Al$_{2}$SiS$_{2}$ (R-3m, #166), (0001)-oriented surface
functional: r2SCAN+D4
surface energy γ: 0.1 J/m^2

Ta$_{3}$Zn$_{2}$Bi$_{3}$O$_{14}$ (R-3m, #166), (21-31)-oriented surface
functional: r²SCAN
surface energy γ: 0.8 J/m^2

copper disulfide (Pa-3, #205), (201)-oriented surface
functional: r²SCAN
surface energy γ: 0.4 J/m^2

Pt$_{16}$Ni$_{16}$Ge$_{6}$Si$_{24}$BAs (P1, #1), (001)-oriented surface, no spin
functional: r²SCAN
surface energy γ: 0.9 J/m^2

perovskite calcium stannate, (010)-oriented surface
functional: r²SCAN
surface energy γ: 1.5 J/m^2

monoclinic sodium hexafluoroscandate, (010)-oriented surface
functional: r2SCAN+rVV10
remark: perhaps lowered by a distortion
surface energy γ: 0.6 J/m^2

TaTiAgO$_{5}$ (C2/m, #12), (100)-oriented surface
functional: r²SCAN
surface energy γ: 0.6 J/m^2

orthorhombic potassium cyanide (Pmmn, #59), (010)-oriented surface
functional: r²SCAN
surface energy γ: 0.1 J/m^2

Si3O3(PO4)2 (P1), (11-1) surface
functional: r2SCAN+rVV10
remark: may be polar
surface energy γ: 1.4 J/m^2

Tb2Ir3Si (P63/mmc), (10-13) surface
functional: r²SCAN
surface energy γ: 1.8 J/m^2

Pt$_{2}$PdCo (P4/mmm, #123), (101)-oriented surface
functional: r²SCAN
surface energy γ: 1.9 J/m^2

CuPd$_{2}$B (Cmcm, #63), (130)-oriented surface
functional: r²SCAN
surface energy γ: 1.4 J/m^2

SnHf$_{3}$O$_{8}$ (Pmmm, #47), (010)-oriented surface, another cut
functional: r²SCAN
surface energy γ: 1.4 J/m^2

Mn$_{3}$KSb$_{4}$ (P-3m1, #164), (10-14)-oriented surface
functional: r²SCAN
surface energy γ: 0.5 J/m^2

CoTc$_{3}$Th$_{2}$Si$_{4}$ (Ibam, #72), (013)-oriented surface, no spin
functional: r²SCAN
surface energy γ: 1.8 J/m^2

K3Sr2Ca2Bi3F20 (Amm2), (115) surface
functional: r²SCAN
surface energy γ: 0.3 J/m^2

Al$_{7}$In$_{5}$S$_{18}$ (P1, #1), (101)-oriented surface
functional: r²SCAN
surface energy γ: 0.5 J/m^2

LaNi2Zn3 (P6/mmm), (11-20) surface, no spin
functional: r²SCAN
surface energy γ: 1.2 J/m^2

BN (R3m), (10-11) surface
functional: r2SCAN+rVV10
remark: may be polar
surface energy γ: 3.8 J/m^2

Pd$_{6}$Ba$_{9}$O$_{2}$ (R-3, #148), (0001)-oriented surface
functional: r²SCAN
surface energy γ: 0.5 J/m^2

Al$_{4}$In$_{6}$Cd$_{5}$S$_{20}$ (I-4, #82), (100)-oriented surface
functional: r2SCAN+rVV10
surface energy γ: 0.7 J/m^2

TaHfAlN$_{4}$ (P4$_{1}$22, #91), (001)-oriented surface
functional: r²SCAN
remark: may be polar
surface energy γ: 2.1 J/m^2

Sr6WO6F6 (R-3), (3-1-21) surface
functional: r2SCAN+rVV10
surface energy γ: 0.7 J/m^2

FeTiSb (P4$_{2}$/mmc, #131), (114)-oriented surface
functional: r²SCAN
surface energy γ: 1.4 J/m^2

Ru$_{3}$B (P-31m, #162), (2-1-11)-oriented surface
functional: r²SCAN
surface energy γ: 1.7 J/m^2

Sn$_{4}$RhHg$_{3}$Ag$_{8}$Te$_{8}$Se$_{8}$ (C2, #5), (100)-oriented surface
functional: r2SCAN+rVV10
remark: perhaps lowered by a distortion
surface energy γ: 0.4 J/m^2

beta-NaFeO2-type magnesium silicon nitride, (110)-oriented surface
functional: r2SCAN+rVV10
surface energy γ: 2.3 J/m^2

NaTl4In5Se10 (R-3m), (01-15) surface
functional: r2SCAN+rVV10
surface energy γ: 0.5 J/m^2

Ti2TaN3 (P63/mmc), (10-10) surface
functional: r²SCAN
surface energy γ: 2.1 J/m^2

RhAs11S12Br12 (P1), (10-1) surface
functional: r2SCAN+rVV10
surface energy γ: 0.2 J/m^2

VTaK$_{2}$N$_{4}$ (Pbca, #61), (011)-oriented surface
functional: r²SCAN
remark: may be polar
surface energy γ: 1.5 J/m^2

copper(II) nitrate (Fdd2, #43), (111)-oriented surface
functional: r2SCAN+U+rVV10
remark: may be polar
surface energy γ: 0.3 J/m^2